HgZn3Se4 [Pmn21]
functional: r2SCAN
ΔEf: -0.69 eV per atom